Ce-V compound CeV2 (#191), cell parameters taken from LuV2 / SevenNet-l3i5 (machine-learned potential) / bulk modulus B: 52 GPa
K2PtBr6 (P4/mnc), +2.25% biaxial strain in the (001) plane / DFT (PBEsol) / a: 7.208 Å / c: 10.48 Å / density: 4.592 g/cm³ / mean nearest-neighbour distance: 2.682 Å / shortest Br–neighbor distance in the first coordination shell: 2.472 Å / maximum distance from Br to its first-shell neighbors: 2.475 Å [lab value: unstrained K2PtBr6 (Fm-3m): density 4.66 g/cm³ (297 K)]
Al5PSb4 (#160), +1.5% biaxial strain parallel to (0001), zero out-of-plane strain / DFT (PBEsol) (remark: doubtful: the gap is so narrow that the bands may be inverted) / reciprocal of the direction-averaged inverse hole effective mass: 0.173 m_0
Ga2SeTe (#164), ordering with P-3m1 symmetry, 0% of pairs unlike / r2SCAN+D3(BJ) / energy difference ΔE with respect to the P63mc ordered configuration: 0.271 meV/atom
manganese titanium sulfide (MnTi2S4) (#12), pressurized to 2 GPa / optB88-vdW / net magnetic moment μ: 0.40 μB/atom
Ti-Cr compound TiCr2 (#227), pressurized to 4 GPa / DFT (PBEsol) / density of states within about 0.2 eV of the Fermi energy: 0.538 states/eV per atom
C8H28F6N2O4V2 (P-1), at 1 GPa / r2SCAN+rVV10 / highest spin moment of any atom: 1.034 μB
Al2Co2IrMn2Pt (#74) / DFT (PBEsol) / heat of formation: -0.46 eV atom⁻¹
Ge3PbSSe3 (#8), -1.5% strain applied along the [010] axis / vdW-DF2 / strain energy: 0.851 meV/atom / uniaxial normal stress (compression negative): -0.620 GPa
NbSTe (Cm) / rVV10 (remark: doubtful: the average over energy may be far from the value at the Fermi level itself, and can even change the other way) / density of states within about 0.4 eV of the Fermi energy: 0.731 states/eV per atom
CdMg2S2Se (R3m) / DFT (PBEsol) / heat of formation: -1.10 eV atom⁻¹
BiMgPb2Sb (#36) / GAM (remark: doubtful: it relaxed to a cell whose proportions differ from the given one's by over 8%) / Voigt–Reuss–Hill shear modulus: 9.58 GPa / modulus of elasticity (Hill average): 24.58 GPa / ν (Hill average): 0.283 / isotropic aggregate VP: 2.017 km s⁻¹ / polycrystalline transverse sound velocity: 1.110 km s⁻¹ / Debye temperature from elastic constants: 115.0 K